DFT results

At the HSE06 level, a calcium–scandium defect pair (CaAl–ScAl) in wurtzite AlN in P63mc, hexagonal (charge 0, spin 1/2, about C1 symmetry, nucleus: Sc with 5 N at 2.01 to 2.88 Å, part of the defect, 4.0 Å from the atom with the most spin) (remark: transition-metal guests' couplings missed their lab check) shows a principal ⁴⁵Sc hyperfine value (smallest in size) of -0.02 MHz, a principal ⁴⁵Sc hyperfine value (middle in size) of -0.76 MHz, a principal ⁴⁵Sc hyperfine value (largest in size) of -0.97 MHz and a core-polarization part of the isotropic ⁴⁵Sc hyperfine coupling of -0.07 MHz.

At the HSE06 level, a scandium–scandium defect pair (ScHf–ScHf) in HfZrO4 in Pc, monoclinic (polar orthorhombic phase, Hf and Zr in alternate (001) planes, charge -1, spin 1/2, about C1 symmetry, nucleus: Sc with 7 O at 2.11 to 2.31 Å, part of the defect, 2.15 Å from the atom with the most spin) (remark: transition-metal guests' couplings missed their lab check; this charge is never the stable one) shows a principal ⁴⁵Sc hyperfine value (smallest in size) of -15.6 MHz, a principal ⁴⁵Sc hyperfine value (middle in size) of -15.9 MHz, a principal ⁴⁵Sc hyperfine value (largest in size) of -16.7 MHz and a core-polarization part of the isotropic ⁴⁵Sc hyperfine coupling of 1.55 MHz.